DFT results

Y5RhAu4 in P4/mmm, (110) surface, 7.5 Å film by DFT (r2SCAN) → density of states within about 0.2 eV of the Fermi level 0.709 states/eV per atom
TiV2C2 (titanium vanadium carbide) in No. 166, (11-20) surface plane, 8.8 Å film by r2SCAN+D3(BJ) → density of states within about 0.2 eV of the Fermi level 0.557 states/eV per atom
Sc2GeN in No. 194 by r2SCAN+rVV10 → density of states within about 0.2 eV of the Fermi level 0.274 states/eV per atom
RuPt intermetallic in No. 166, (11-20) surface plane, 6.8 Å film by DFT (r2SCAN) → density of states within about 0.2 eV of the Fermi level 1.583 states/eV per atom
Ti2CoGa3 intermetallic in No. 194, (10-10) surface plane, 8.7 Å film by r2SCAN+rVV10 → density of states within about 0.2 eV of the Fermi level 0.544 states/eV per atom, spin polarisation near the Fermi level 4.00 %, largest spin moment on one atom 1.038 μB
WPt2, (010) film, about 8 Å thick, with Pd for the outermost Pt by hybrid DFT (HSE06) → density of states within about 0.2 eV of the Fermi level 0.710 states/eV per atom
Hf2FeCu intermetallic in No. 225, (110) surface plane, 8.9 Å film by DFT (PBEsol) → density of states within about 0.2 eV of the Fermi level 0.810 states/eV per atom, largest spin moment on one atom 0.000 μB
Ti2CSb in No. 166, (11-20) surface plane, 4.8 Å film by r2SCAN+rVV10 → density of states within about 0.2 eV of the Fermi level 0.731 states/eV per atom
BaSrPt2Ga2 intermetallic in No. 164, (11-20) surface plane, 8.7 Å film by DFT (PBEsol) → density of states within about 0.2 eV of the Fermi level 0.593 states/eV per atom
Ta2Al3 intermetallic in No. 43, (100) surface plane, 4.6 Å film by DFT-LDA → density of states within about 0.2 eV of the Fermi level 0.694 states/eV per atom
Ta2Pd intermetallic in No. 69, (100) surface plane, 12.7 Å film by DFT (r2SCAN) → density of states within about 0.2 eV of the Fermi level 0.828 states/eV per atom
HfZr2Cu in P4/mmm, (110) surface, 11.1 Å film by optB88-vdW → density of states within about 0.2 eV of the Fermi level 1.296 states/eV per atom
Fe2PtPdNi2 intermetallic in No. 123, (110) surface plane, 7.4 Å film by r2SCAN+rVV10 → density of states within about 0.2 eV of the Fermi level 0.944 states/eV per atom, spin polarisation near the Fermi level -60.59 %, largest spin moment on one atom 3.355 μB
Sc3CoAl3Sn2 intermetallic in No. 189, (10-10) surface plane, 12.0 Å film by DFT (r2SCAN) → density of states within about 0.2 eV of the Fermi level 0.525 states/eV per atom
CsCl-type ThSe by r2SCAN+SOC → density of states within about 0.2 eV of the Fermi level 0.409 states/eV per atom, mean Fermi velocity 6.630 10⁵ m/s
Hf3Si2 in P4/mbm, (101) surface, 9.6 Å film by r2SCAN+SOC → density of states within about 0.2 eV of the Fermi level 0.736 states/eV per atom
BaCa intermetallic in No. 129, (100) surface plane, 7.0 Å film by hybrid DFT (HSE06) → density of states within about 0.2 eV of the Fermi level 1.023 states/eV per atom
LaPdAuGe2 (lanthanum palladium gold germanide) in No. 129, (100) surface plane, 8.8 Å film by hybrid DFT (HSE06) → density of states within about 0.2 eV of the Fermi level 0.528 states/eV per atom
Cu5Al intermetallic in No. 189, (10-10) surface plane, 15.3 Å film by vdW-DF3-opt2 → density of states within about 0.2 eV of the Fermi level 0.348 states/eV per atom
TaRh3 intermetallic in No. 194, (0001) surface plane, 6.6 Å film by r2SCAN+SOC → density of states within about 0.2 eV of the Fermi level 1.065 states/eV per atom
Y2PdGa2 in C2/m, (010) surface, 6.4 Å film by DFT (r2SCAN) → density of states within about 0.2 eV of the Fermi level 0.853 states/eV per atom
Ta3MoGa2C2 (tantalum molybdenum gallium carbide) in No. 156 by vdW-DF3-opt1 → density of states within about 0.2 eV of the Fermi level 0.446 states/eV per atom
MgHf4N5 in I4/m, (110) surface, 10.0 Å film by r2SCAN+D3(BJ)-ATM → density of states within about 0.2 eV of the Fermi level 0.355 states/eV per atom
MgLaYAl intermetallic in No. 216, (110) surface plane, 10.6 Å film by hybrid DFT (HSE06) → density of states within about 0.2 eV of the Fermi level 0.520 states/eV per atom
ScHf3Pt2 in Pmc21, (010) surface, 8.1 Å film by DFT (r2SCAN) → density of states within about 0.2 eV of the Fermi level 0.986 states/eV per atom
Ti2Pd intermetallic, thin (101)-oriented layer, about 12 Å thick, with Hf for the outermost Ti by DFT (PBEsol) → density of states within about 0.2 eV of the Fermi level 0.888 states/eV per atom
Sc2PBi in No. 160, (11-20) surface plane, 5.6 Å film by DFT-LDA → density of states within about 0.2 eV of the Fermi level 0.826 states/eV per atom
Ni3Sn2Sb2 (nickel tin antimonide) in No. 8, (010) surface plane, 6.0 Å film by DFT (r2SCAN) → density of states within about 0.2 eV of the Fermi level 0.568 states/eV per atom
HfCoSi3 (hafnium cobalt silicide) in No. 65 by DFT (r2SCAN) → density of states within about 0.2 eV of the Fermi level 0.260 states/eV per atom
Sc3Hf2N4 (scandium hafnium nitride) in No. 12, (001) surface plane, 6.7 Å film by hybrid DFT (HSE06) → density of states within about 0.2 eV of the Fermi level 0.424 states/eV per atom
Nb4Sn3 intermetallic in No. 139, (101) surface plane, 3.5 Å film by rev-vdW-DF2 → density of states within about 0.2 eV of the Fermi level 0.964 states/eV per atom
LaGa6 in P4/nbm, (101) surface, 9.4 Å film by DFT (PBEsol) → density of states within about 0.2 eV of the Fermi level 0.373 states/eV per atom